First-principles data

Task: estimate the DFT (LDA) result for a bilayer of α-In2Se3 (fourfold side up) on α-In2Se3 (fourfold side down) midway between AbBcA BaCcB and AbBcA CbAaC stacking (layers pressed together at 0.5 GPa, registry given from bottom to top, anions as capital letters) (remark: not checked against measurements; a layer's own planes slip at some shifts, so it may keep its form only by symmetry).
Answer: energy (enthalpy) relative to AbBcA BaCcB stacking 31.33 meV per unit cell and interlayer distance between facing atomic planes 2.851 Å